DFT results

Q: What does hybrid DFT (HSE06) give for Rb2Te (Fm-3m, no. 225) (using the Rb2Se cell parameters)?
A: The computed smallest valence-to-conduction band gap at the same k-point is 3.424 eV.

Task: estimate the WC result for YScAlN3 (P3m1, no. 156).
Answer: computed smallest valence-to-conduction band gap at the same k-point 1.415 eV